Relaxed structures from a DFT study of interstitial H at the In core of the perfect 60° dislocation in InP (F-43m)

They can include metastable forms and reference structures, such as a clean host or a free molecule. Learned potentials proposed many of the starting structures, and made any amorphous part.

The defect in the dipole's cell (HIn288P288, charge +1), relaxed in r2SCAN:
577
Lattice="19.6787 -20.5315 -0.9592 23.5939 20.5315 0.4259 0 0 16.707" pbc="T T T"
P 23.927 -3.854 -0.073
In 19.039 -2.974 -0.07
P 16.705 -3.884 0.037
In 26.311 -2.961 0.031
P 21.717 -7.258 0.125
In 24.121 -6.42 0.097
P 21.516 -17.534 0.214
In 23.974 -16.662 0.206
P 24.137 -14.094 0.227
In 26.583 -13.269 0.232
P 26.647 -10.679 0.198
In 29.096 -9.858 0.247
In 21.779 -9.822 0.204
P 29.135 -7.252 0.204
In 16.906 -6.421 0.208
In 31.551 -6.245 0.217
P 31.648 -3.574 0.161
P 11.416 -0.631 0.236
In 16.811 -16.679 0.274
P 16.951 -14.125 0.341
In 19.346 -13.243 0.266
P 19.38 -10.685 0.263
In 14.624 -9.848 0.401
P 14.552 -7.319 0.411
In 34.257 -2.888 0.438
P 12.246 -10.712 0.538
In 12.057 -3.084 0.456
In 9.826 -6.616 0.644
P 42.14 -0.465 0.589
In 37.481 0.442 0.622
P 35.008 -0.405 0.702
P 7.411 -7.331 0.769
P 9.799 -4.128 0.803
P 38.004 2.961 0.774
In 5.354 -2.934 0.933
In 33.451 4.068 0.945
In 35.86 7.305 0.893
P 33.443 6.572 1.005
P 6.035 -0.449 1.144
In 1.319 0.465 1.109
P 31.092 3.183 1.069
In 31.019 10.686 1.109
In 8.565 0.382 1.164
P 9.21 2.895 1.194
In 28.663 7.354 1.175
P 28.621 9.876 1.209
In 11.79 3.598 1.274
P 11.774 6.247 1.257
P 26.314 6.421 1.302
In 14.186 7.204 1.32
P 14.211 9.823 1.262
P 21.486 9.816 1.343
In 16.647 10.671 1.328
In 23.885 10.694 1.309
P 23.952 13.249 1.349
P 16.731 13.255 1.335
In 26.346 14.152 1.301
P 16.851 2.955 1.436
In 26.45 3.879 1.353
P 19.113 6.392 1.379
In 21.516 7.256 1.367
In 19.178 14.095 1.372
P 19.408 16.656 1.442
P 26.542 16.7 1.398
In 21.867 17.547 1.443
P 14.915 -0.56 1.457
P 24.108 2.964 1.457
In 19.254 3.829 1.465
In 17.25 0.405 1.622
P 22.158 -0.463 1.706
P 29.327 -0.423 1.709
In 24.517 0.435 1.694
P 20.276 -3.853 2.034
In 22.65 -2.988 1.996
In 31.429 0.862 2.026
P 27.693 -3.814 2.094
In 15.493 -3.006 2.106
In 30.135 -2.887 2.146
P 25.378 -7.25 2.195
In 20.486 -6.404 2.207
In 27.801 -6.4 2.233
In 20.357 -16.661 2.308
P 20.524 -14.102 2.348
In 22.941 -13.237 2.316
P 30.293 -10.752 2.344
P 22.993 -10.669 2.293
In 25.414 -9.83 2.277
P 18.11 -7.278 2.296
P 32.747 -7.171 2.329
P 17.937 -17.569 2.353
In 15.808 -13.235 2.44
In 18.19 -9.825 2.356
P 15.808 -10.697 2.477
In 13.361 -6.48 2.513
In 35.219 -6.394 2.466
P 13.217 -3.96 2.522
P 35.418 -3.816 2.529
In 11.052 -9.908 2.643
In 37.931 -2.991 2.58
P 11.015 -7.402 2.715
P 38.569 -0.483 2.704
In 41.022 0.434 2.684
In 34.054 0.685 2.833
In 6.286 -6.442 2.876
In 8.769 -3.176 2.919
In 36.953 3.924 2.876
P 6.369 -3.908 3.003
P 34.559 3.166 3.011
P 37.014 6.449 2.966
In 32.262 7.378 3.109
P 2.444 -0.428 3.195
In 4.913 0.461 3.228
In 29.919 4.053 3.169
P 32.221 9.888 3.181
P 9.517 -0.734 3.284
P 5.477 2.991 3.252
In 7.987 3.789 3.279
P 8.105 6.376 3.285
P 29.871 6.558 3.251
In 10.573 7.162 3.341
In 13.014 10.732 3.342
In 27.447 10.727 3.31
In 13.547 0.254 3.418
P 13.133 2.837 3.385
P 27.648 3.012 3.448
P 15.449 6.369 3.424
In 25.114 7.283 3.393
P 17.862 9.811 3.421
P 25.07 9.831 3.389
In 20.282 10.671 3.431
P 27.482 13.263 3.376
In 22.783 14.114 3.446
In 15.545 3.781 3.493
In 22.889 3.847 3.531
P 22.735 6.4 3.455
In 17.87 7.236 3.458
P 20.365 13.234 3.457
P 23.011 16.669 3.524
In 25.432 17.589 3.498
P 20.512 2.97 3.567
P 18.535 -0.458 3.75
P 25.76 -0.472 3.81
In 20.903 0.428 3.757
In 28.077 0.503 3.755
P 23.93 -3.85 4.105
In 19.041 -2.974 4.099
In 26.337 -2.988 4.12
P 16.705 -3.884 4.211
P 21.712 -7.259 4.301
P 29.099 -7.199 4.333
In 24.114 -6.412 4.267
P 31.585 -3.57 4.287
P 21.516 -17.534 4.391
In 23.974 -16.661 4.383
P 24.138 -14.092 4.403
In 26.584 -13.265 4.408
In 19.346 -13.243 4.442
P 19.38 -10.686 4.44
P 26.645 -10.674 4.373
In 21.777 -9.821 4.379
In 29.082 -9.817 4.404
In 16.905 -6.421 4.383
In 31.525 -6.229 4.385
P 11.414 -0.631 4.411
In 16.811 -16.679 4.451
P 16.951 -14.126 4.518
In 14.624 -9.848 4.577
P 14.551 -7.319 4.587
In 12.053 -3.084 4.629
In 34.218 -2.888 4.597
P 12.246 -10.711 4.715
In 9.827 -6.615 4.821
P 42.14 -0.465 4.766
In 37.478 0.44 4.799
P 7.412 -7.331 4.946
P 35.003 -0.412 4.879
P 9.796 -4.128 4.979
P 38.004 2.959 4.951
In 5.355 -2.934 5.111
In 33.452 4.07 5.121
In 35.861 7.306 5.07
P 31.093 3.184 5.244
P 33.443 6.574 5.181
P 6.035 -0.449 5.322
In 8.565 0.382 5.342
In 1.319 0.466 5.287
In 31.019 10.687 5.286
P 9.211 2.895 5.372
P 11.777 6.243 5.441
In 28.663 7.357 5.352
P 14.214 9.821 5.444
P 28.621 9.879 5.386
In 11.791 3.595 5.455
In 26.445 3.886 5.527
P 26.313 6.427 5.478
In 14.188 7.203 5.499
In 21.514 7.261 5.536
P 21.486 9.819 5.517
In 16.65 10.669 5.508
In 23.886 10.694 5.485
P 23.953 13.249 5.526
P 16.734 13.253 5.517
In 26.347 14.152 5.477
P 14.912 -0.559 5.631
P 16.849 2.956 5.61
P 24.103 2.969 5.63
In 19.252 3.829 5.634
P 19.113 6.392 5.553
In 19.18 14.093 5.551
P 19.412 16.654 5.624
P 26.544 16.7 5.574
In 21.869 17.547 5.622
In 17.247 0.406 5.791
In 24.512 0.438 5.85
P 22.153 -0.459 5.879
P 29.322 -0.419 5.883
P 20.271 -3.852 6.208
P 27.691 -3.815 6.222
In 22.645 -2.984 6.155
In 31.426 0.862 6.2
In 15.486 -3.007 6.276
In 30.13 -2.886 6.307
P 25.374 -7.247 6.367
In 20.481 -6.403 6.38
In 27.797 -6.396 6.397
P 17.937 -17.57 6.53
In 20.357 -16.661 6.485
P 20.524 -14.102 6.525
In 22.941 -13.237 6.492
P 22.991 -10.669 6.468
P 30.281 -10.728 6.506
In 18.189 -9.826 6.532
In 25.411 -9.826 6.452
P 18.107 -7.279 6.472
P 32.733 -7.163 6.495
In 15.807 -13.235 6.616
In 35.208 -6.39 6.639
P 15.808 -10.697 6.654
In 13.361 -6.48 6.689
P 13.211 -3.961 6.696
P 35.396 -3.811 6.693
In 11.052 -9.908 6.819
In 37.917 -2.991 6.752
P 11.015 -7.402 6.891
P 38.566 -0.485 6.88
In 41.02 0.433 6.86
In 34.052 0.685 7.007
In 6.287 -6.441 7.053
In 8.772 -3.176 7.097
In 36.953 3.923 7.052
P 37.014 6.448 7.143
P 6.371 -3.907 7.18
P 34.559 3.165 7.187
In 29.92 4.055 7.341
In 32.262 7.379 7.285
P 2.445 -0.428 7.372
In 4.914 0.462 7.405
P 5.478 2.992 7.429
P 29.871 6.56 7.427
P 32.22 9.889 7.358
P 9.519 -0.734 7.461
In 7.988 3.792 7.455
P 8.105 6.379 7.46
In 10.569 7.179 7.512
In 13.008 10.74 7.515
In 27.448 10.73 7.487
In 13.55 0.252 7.597
P 13.136 2.835 7.563
P 27.646 3.02 7.622
P 15.452 6.367 7.602
P 22.731 6.416 7.627
In 17.873 7.233 7.635
In 25.116 7.286 7.571
P 17.866 9.809 7.599
P 25.07 9.833 7.567
In 20.285 10.667 7.61
P 20.368 13.231 7.635
P 27.483 13.265 7.553
In 22.785 14.113 7.623
P 20.507 2.976 7.741
In 15.547 3.78 7.67
In 22.877 3.87 7.689
P 23.014 16.668 7.702
In 25.434 17.589 7.675
P 18.525 -0.455 7.922
In 20.888 0.435 7.919
In 28.07 0.512 7.918
P 25.749 -0.457 7.977
In 26.323 -2.98 8.21
P 23.917 -3.846 8.276
In 19.018 -2.972 8.259
In 24.106 -6.412 8.433
P 16.689 -3.888 8.384
P 26.645 -10.674 8.546
P 21.708 -7.26 8.475
P 29.091 -7.187 8.509
P 31.574 -3.567 8.462
P 21.516 -17.534 8.567
In 16.811 -16.68 8.627
In 23.974 -16.661 8.559
P 24.138 -14.092 8.58
In 26.584 -13.265 8.584
In 19.346 -13.244 8.619
P 19.379 -10.687 8.617
In 21.777 -9.823 8.554
In 29.079 -9.81 8.579
In 16.905 -6.423 8.561
In 31.523 -6.227 8.559
P 11.417 -0.631 8.59
P 16.95 -14.126 8.694
In 14.624 -9.849 8.754
P 14.551 -7.32 8.765
In 12.058 -3.084 8.809
In 34.216 -2.888 8.773
P 12.245 -10.711 8.891
P 42.139 -0.466 8.942
In 9.828 -6.615 8.998
In 37.479 0.44 8.975
P 7.412 -7.33 9.123
P 35.003 -0.412 9.053
P 38.003 2.959 9.127
P 9.8 -4.128 9.157
In 35.861 7.306 9.246
In 5.356 -2.934 9.288
In 33.453 4.072 9.296
P 31.092 3.19 9.42
P 33.443 6.575 9.358
P 6.036 -0.448 9.498
In 8.566 0.382 9.519
In 1.319 0.466 9.463
P 9.211 2.896 9.548
In 28.665 7.361 9.529
In 31.02 10.688 9.463
In 11.791 3.599 9.629
P 11.775 6.248 9.61
P 14.212 9.823 9.615
P 28.622 9.881 9.563
In 26.455 3.89 9.707
P 19.114 6.393 9.733
P 26.316 6.43 9.657
In 14.188 7.205 9.674
In 21.516 7.257 9.72
P 21.488 9.816 9.698
In 16.649 10.67 9.681
In 23.887 10.694 9.663
P 23.954 13.249 9.703
P 16.731 13.254 9.687
In 19.178 14.093 9.725
In 26.348 14.152 9.654
P 14.914 -0.56 9.812
P 16.852 2.956 9.79
P 24.092 3.022 9.794
In 19.254 3.83 9.814
P 19.408 16.654 9.793
P 26.545 16.7 9.752
In 21.867 17.547 9.796
P 22.137 -0.446 10.047
In 17.248 0.406 9.972
In 24.468 0.511 9.969
P 29.324 -0.408 10.05
In 22.57 -2.979 10.288
P 20.224 -3.864 10.375
P 27.686 -3.811 10.367
In 31.434 0.87 10.368
P 25.367 -7.256 10.533
In 15.493 -3.007 10.46
In 30.144 -2.855 10.488
P 22.989 -10.67 10.646
In 25.412 -9.84 10.627
In 20.485 -6.413 10.56
In 27.781 -6.41 10.578
P 17.936 -17.569 10.707
In 20.357 -16.661 10.661
P 20.523 -14.102 10.702
In 22.94 -13.239 10.668
P 30.284 -10.732 10.673
In 18.188 -9.828 10.709
P 18.108 -7.281 10.651
P 32.737 -7.165 10.665
In 15.807 -13.236 10.793
P 15.807 -10.699 10.831
In 35.213 -6.392 10.812
In 13.362 -6.48 10.867
P 13.216 -3.961 10.876
P 35.405 -3.813 10.861
In 37.924 -2.991 10.925
In 11.052 -9.908 10.997
In 41.02 0.433 11.036
P 11.016 -7.401 11.069
P 38.566 -0.484 11.056
In 6.287 -6.441 11.23
In 34.058 0.685 11.182
In 36.953 3.923 11.228
In 8.772 -3.176 11.274
P 37.013 6.448 11.32
P 6.372 -3.907 11.357
P 34.558 3.165 11.363
P 2.445 -0.428 11.548
In 29.922 4.059 11.521
In 32.264 7.379 11.463
P 32.221 9.889 11.535
P 9.52 -0.733 11.638
In 4.914 0.462 11.581
P 5.478 2.992 11.606
In 7.988 3.792 11.632
P 8.105 6.379 11.636
P 29.871 6.563 11.605
P 13.135 2.837 11.738
In 10.57 7.175 11.685
In 25.115 7.286 11.75
P 25.07 9.832 11.745
In 13.01 10.738 11.689
In 27.448 10.729 11.665
P 27.483 13.264 11.73
In 13.55 0.254 11.774
P 27.652 3.015 11.805
In 15.547 3.781 11.848
P 15.451 6.369 11.778
P 22.734 6.406 11.813
In 17.872 7.234 11.813
P 17.864 9.81 11.775
In 20.284 10.668 11.787
P 20.366 13.232 11.81
In 22.784 14.113 11.799
In 25.971 -2.781 11.89
P 20.509 2.977 11.924
In 22.883 3.856 11.894
P 23.012 16.669 11.877
In 25.433 17.589 11.851
P 18.53 -0.457 12.105
P 25.716 -0.302 12.114
In 20.891 0.438 12.105
In 28.113 0.509 12.106
P 23.814 -3.877 12.438
In 19.034 -2.97 12.462
In 24.132 -6.446 12.616
P 16.701 -3.885 12.569
P 31.604 -3.57 12.625
P 21.516 -17.534 12.744
In 23.974 -16.661 12.736
P 26.646 -10.675 12.725
In 21.777 -9.823 12.734
In 29.085 -9.827 12.748
P 21.718 -7.257 12.659
P 29.104 -7.201 12.672
In 16.906 -6.422 12.739
In 31.536 -6.234 12.733
In 16.811 -16.679 12.805
P 24.138 -14.092 12.756
In 26.585 -13.267 12.761
In 19.346 -13.243 12.796
P 19.379 -10.686 12.794
P 11.417 -0.631 12.768
P 16.951 -14.126 12.871
In 14.623 -9.849 12.931
P 14.551 -7.32 12.942
In 34.241 -2.888 12.944
In 12.058 -3.084 12.986
P 12.244 -10.714 13.069
P 42.14 -0.465 13.119
In 9.827 -6.615 13.175
P 35.004 -0.409 13.231
In 37.481 0.441 13.153
P 7.412 -7.331 13.3
P 9.8 -4.128 13.334
P 38.003 2.96 13.304
In 35.858 7.303 13.424
In 5.355 -2.934 13.464
In 33.448 4.063 13.475
P 33.441 6.567 13.535
In 1.319 0.466 13.64
P 31.088 3.174 13.596
In 31.019 10.687 13.64
H 27.437 -3.558 13.681
P 6.035 -0.448 13.675
In 8.565 0.382 13.695
P 9.211 2.896 13.724
In 28.663 7.357 13.708
P 28.621 9.878 13.74
In 11.791 3.599 13.805
P 11.775 6.248 13.785
P 26.314 6.425 13.834
P 14.211 9.823 13.791
In 23.886 10.694 13.84
In 26.347 14.152 13.831
In 26.453 3.885 13.888
P 19.114 6.392 13.91
In 14.187 7.205 13.85
In 21.516 7.258 13.899
P 21.487 9.817 13.874
In 16.648 10.67 13.858
P 23.953 13.249 13.88
P 16.731 13.255 13.863
In 19.179 14.093 13.902
P 26.543 16.7 13.928
P 14.916 -0.56 13.988
P 16.851 2.956 13.968
P 24.106 2.976 13.993
In 19.253 3.829 13.997
P 19.408 16.655 13.97
In 21.867 17.547 13.973
P 29.317 -0.465 14.239
P 22.136 -0.45 14.238
In 17.251 0.406 14.154
In 24.483 0.449 14.249
In 22.633 -2.957 14.549
In 31.417 0.847 14.539
P 20.272 -3.853 14.567
In 15.492 -3.006 14.638
P 25.392 -7.248 14.729
In 20.487 -6.405 14.741
In 30.298 -2.877 14.725
In 20.357 -16.661 14.838
In 22.942 -13.238 14.846
P 22.993 -10.669 14.824
In 25.415 -9.835 14.808
P 18.111 -7.278 14.827
P 32.741 -7.165 14.845
In 27.855 -6.532 14.804
P 17.937 -17.569 14.884
P 20.524 -14.102 14.879
P 30.283 -10.735 14.854
In 18.189 -9.825 14.887
In 15.806 -13.236 14.97
P 15.808 -10.698 15.007
In 13.361 -6.48 15.044
In 35.216 -6.389 14.99
P 27.934 -3.952 14.961
P 35.407 -3.81 15.046
P 13.216 -3.961 15.053
In 37.925 -2.991 15.104
In 11.051 -9.909 15.173
P 11.015 -7.402 15.245
P 38.569 -0.483 15.233
In 41.022 0.434 15.213
In 6.286 -6.441 15.406
In 34.045 0.679 15.361
In 36.949 3.92 15.406
P 6.371 -3.908 15.534
In 8.771 -3.176 15.451
P 34.554 3.159 15.542
P 37.013 6.446 15.497
In 32.262 7.377 15.639
P 2.444 -0.428 15.725
In 29.922 4.049 15.699
P 32.22 9.886 15.712
P 9.519 -0.734 15.814
In 4.913 0.461 15.758
P 5.478 2.992 15.782
In 7.987 3.791 15.808
P 8.105 6.377 15.814
P 29.871 6.555 15.78
In 27.447 10.728 15.841
P 13.134 2.836 15.915
In 10.571 7.173 15.862
In 25.115 7.284 15.927
P 25.069 9.831 15.921
In 13.009 10.735 15.867
P 27.482 13.264 15.907
In 13.55 0.253 15.951
P 27.651 3.006 15.977
In 15.546 3.781 16.025
P 15.45 6.369 15.954
P 22.734 6.403 15.989
In 17.871 7.235 15.99
P 17.863 9.811 15.952
In 20.283 10.669 15.964
P 20.366 13.233 15.987
In 22.783 14.114 15.976
In 25.432 17.589 16.028
P 20.511 2.974 16.102
In 22.888 3.853 16.071
P 23.011 16.669 16.054
P 18.532 -0.459 16.284
P 25.766 -0.462 16.342
In 20.895 0.435 16.304
In 28.093 0.499 16.287
